Computed values

We ran r²SCAN on WMoNi4 (space group Pmmm) and found that its electrons per atom (filled shells, W 5d) is 5.1, its band centre from the Fermi level (filled shells, W 5d) is -3.46 eV, its electrons per atom (filled shells, Mo 4d) is 5.4, its band centre from the Fermi level (filled shells, Mo 4d) is -3.19 eV, its electrons per atom (filled shells, Ni 3d) is 8.8 and its band centre from the Fermi level (filled shells, Ni 3d) is -2.33 eV.